Calculated properties

Q: What does r2SCAN give for Pd4GeSb (Pnma, #62)?
A: The modulus of rigidity is 29 GPa and the elastic modulus is 82 GPa.

Task: estimate the r²SCAN+rVV10 result for Ag2S (Cmcm, #63) (remark: with most of the surface rearranged).
Answer: equilibrium crystal shape (ECS) elongation 1.14, degree of flatness of the equilibrium particle shape 1.04, surface area fraction of the dominant form on the equilibrium crystal shape 37 %, Wulff-shape surface energy Σγ_hkl A_hkl/ΣA_hkl 0.54 J/m², formation energy ΔEf for a 5 nm crystallite -0.025 eV atom⁻¹ and sphericity of the Wulff shape 0.91

Q: What does r2SCAN give for ordered In0.125Al0.875TiN2 (P-1, #2) (nonmagnetic calculation)?
A: The calculated band gap is 0.00 eV.

Task: estimate the r²SCAN+rVV10 with the RPA's correction result for a neutral S vacancy in Ag2HgS2 (C2/m).
Answer: sulfur vacancy energy E_vac with the random-phase approximation (RPA) correction 1.48 eV

Task: estimate the r²SCAN+rVV10 result for SbSiTe3 (R-3, #148).
Answer: magnetization M 0.00 Bohr magnetons per atom

Task: estimate the a search for surface states (r²SCAN+rVV10) result for Ho2CuGe4O12 (P-1, #2) (remark: may differ on a face or cut of like energy; 4f levels left out).
Answer: calculated energy depth to which empty surface states extend into the bandgap 0.12 eV, calculated energy by which filled surface states extend into the bandgap 0.00 eV and calculated total in-gap energy width of surface states 0.12 eV

Q: What does r²SCAN with the RPA's correction give for a neutral O vacancy in Ca3PbTi4O12 (Pm)?
A: The oxygen vacancy energy E_vac with the random-phase approximation (RPA) correction is 5.41 eV.

Task: estimate the r2SCAN result for Nd2As4O9 (P-1).
Answer: ρ 5.10 g/cm^3 and formation energy ΔEcp relative to the most competing phases -5 meV per atom

Q: What does r2SCAN give for the ZrRh(131) surface (Cmcm, #63)?
A: The work function is 3.98 eV.

Task: estimate the r2SCAN result for Gd3LuMo6O24 (P1, #1).
Answer: modulus of rigidity 27 GPa and elastic modulus 72 GPa

Q: What does r2SCAN give for Nb5C4N (I4/m, #87)?
A: The heat of formation is -0.75 eV atom⁻¹.

Q: What does r2SCAN give for the CaGa2Sb2(10-11) surface (R-3m, #166)?
A: The work function is 3.79 eV.

Q: What does r²SCAN+rVV10 give for Nb2Te (C2/m, #12)?
A: The ρ is 8.32 g/cm^3, the formation energy ΔEcp relative to the most competing phases is 5 meV per atom, the cohesion energy is 5.69 eV atom⁻¹ and the DOS(EF) is 0.49 per eV per atom.

Task: estimate the r2SCAN result for the Nb2Se(001) surface (C2/m, #12) (remark: on (001), next to Nb).
Answer: r2SCAN activation energy for dissociation of adsorbed H2O 1.13 eV, Ea(H2O(g) dissociative adsorption, r2SCAN) 0.49 eV, r²SCAN co-adsorption energy of adjacent H2O fragments -0.68 eV and ETS for H2O dissociation in r2SCAN 0.493 eV

Task: estimate the r²SCAN+rVV10 result for AlGeTe3 (P-31m, #162).
Answer: ρ 5.37 g/cm^3, formation energy ΔEcp relative to the most competing phases -2 meV per atom and cohesion energy 3.36 eV atom⁻¹

Q: What does PBEsol give for TaNi6Ga (P4/mmm, #123)?
A: The heat of formation is -0.40 eV atom⁻¹.

Q: What does r²SCAN, harmonic give for CaAg3In2 (C2/m, #12)?
A: The frequency of the lowest-lying optic mode at the Brillouin-zone centre (r²SCAN, imaginary taken as negative) is 23 1/cm, the frequency of the top phonon branch at Γ at the r2SCAN level, ignoring LO-TO splitting is 174 1/cm, the lowest wavenumber of the cell-doubling phonons calculated with r2SCAN (negative if imaginary) is 8 1/cm, the largest-magnitude imaginary frequency in the r2SCAN phonon spectrum (shown as negative, 0 if none) is 0 1/cm, the max. phonon freq. (r2SCAN) is 175 1/cm and the r²SCAN mean phonon frequency is 101 1/cm.

Q: What does r2SCAN give for tetragonal GdNbO4?
A: The magnetization M is 0.00 Bohr magnetons per atom.

Q: What does r2SCAN give for Ti5Co6Al (Immm, #71)?
A: The modulus of rigidity is 100 GPa and the elastic modulus is 249 GPa.

Task: estimate the r2SCAN result for the (112) surface of La2Bi (I4/mmm).
Answer: E_surf 0.71 J/m²

Q: What does r²SCAN+rVV10 give for the Ti3Hg3O(311) surface (Fd-3m, #227) (remark: perhaps lowered by a distortion)?
A: The E_surf is 0.98 J/m².

Task: estimate the r2SCAN result for Mg31AuC48 (Cm).
Answer: heat of formation 0.15 eV atom⁻¹

Q: What does RPBE give for the HfMn6Ge6(10-11) surface (P6/mmm, #191)?
A: The E_surf is 1.36 J/m².

Task: estimate the r2SCAN result for Co3PbSn5 (C2/m).
Answer: K0 86 GPa

Q: What does r2SCAN give for V3SiC (Cmcm, #63)?
A: The heat of formation is -0.63 eV atom⁻¹.

Task: estimate the RPBE result for the Mn2Co3Si(010) surface (Cmmm, #65).
Answer: adsorption energy of atomic oxygen at the GGA-RPBE level -0.51 eV

Q: What does r²SCAN+rVV10 give for InAsTe3 (P21/c, #14)?
A: The atomic volume is 35.6 Å³ per atom.

Task: estimate the r2SCAN result for Y3BiO6 (R-3, #148).
Answer: equilibrium crystal shape (ECS) elongation 1.02, degree of flatness of the equilibrium particle shape 1, Wulff-shape surface energy Σγ_hkl A_hkl/ΣA_hkl 0.94 J/m², formation energy ΔEf for a 5 nm crystallite -3.029 eV atom⁻¹ and sphericity of the Wulff shape 0.94

Q: What does r²SCAN+rVV10 give for Nd4ZnTe3 (Cmmm, #65)?
A: The atomic volume is 30.8 Å³ per atom.

Task: estimate the r²SCAN+rVV10 result for the CdBeS2(100) surface (Pna21, #33).
Answer: E_surf 0.62 J/m²

Q: What does r2SCAN give for Bi3Ta12WO36 (P1) (remark: the magnetic order is undecided)?
A: The magnetization M is 0.06 Bohr magnetons per atom.

Task: estimate the r2SCAN result for Sr8Fe3N8 (C2/m, #12).
Answer: heat of formation -0.78 eV atom⁻¹